[r²SCAN] La2ScN3 (P3): magnetic moment = 0.0 μB/atom
[r²SCAN] Y5C3P (Cm): magnetic moment = 0.0 μB/atom
[r2SCAN+rVV10] trigonal MgAuInSe2 (P-3): magnetic moment = 0.0 μB/atom
[r²SCAN] monoclinic Ba5GeN2 (P2_1/m) (remark: the magnetic order is undecided): magnetic moment = 0.0 μB/atom
[r²SCAN] monoclinic Ga3VO7 (C2): magnetic moment = 0.0 μB/atom
[r²SCAN] Ca2Lu3Co5C5 (P42): magnetic moment = 0.0 μB/atom
[r2SCANh] CaTa3O6 (Immm): magnetic moment = 0.0 μB/atom
[r2SCAN+rVV10] Mn6CN2 (Pnnm): magnetic moment = 0.0 μB/atom
[r2SCAN+U+rVV10] orthorhombic BiCrGeO5 (Pnnm): magnetic moment = 0.0 μB/atom
[r²SCAN] Co2RuBe3 (C2/m): magnetic moment = 0.0 μB/atom
[r²SCAN] Bi2CrSbS6 (P21/m) (remark: the magnetic order is undecided): magnetic moment = 0.3 μB/atom
[r2SCAN+rVV10] monoclinic Ba2NiAlN3 (P2_1/c): magnetic moment = 0.0 μB/atom
[r2SCAN+rVV10] orthorhombic ZrOSe (Pnma): magnetic moment = 0.0 μB/atom
[r2SCAN+U+rVV10] tetragonal TiSO4 (P-42m) (remark: the magnetic order is undecided): magnetic moment = 0.0 μB/atom
[r2SCAN+rVV10] ZrSe2S (P21/m): magnetic moment = 0.0 μB/atom
[r²SCAN] hexagonal La5Si3O (P6_3/mcm): magnetic moment = 0.0 μB/atom
[r2SCAN+rVV10] tetragonal Sr4SnTe5 (I4): magnetic moment = 0.0 μB/atom
[r²SCAN] Co9Si (R-3m): magnetic moment = 1.6 μB/atom
[r²SCAN] monoclinic NaMnO2 (C2/c): magnetic moment = 0.0 μB/atom
[r2SCAN+rVV10] Nb2SiO7 (P2): magnetic moment = 0.0 μB/atom
[r2SCAN+rVV10] monoclinic Ta2S5 (C2/c): magnetic moment = 0.0 μB/atom
[r²SCAN] triclinic Cu5RuO4 (P-1): magnetic moment = 0.0 μB/atom
[r²SCAN] monoclinic Ta3Te5 (C2/m): magnetic moment = 0.0 μB/atom
[r2SCAN+rVV10] orthorhombic Ge2SiS6 (I2_12_12_1): magnetic moment = 0.0 μB/atom